r2SCAN predicts that Ti₆TaRh₅ (106) in P4/mmm has a surface energy γ of 1.94 J m-2.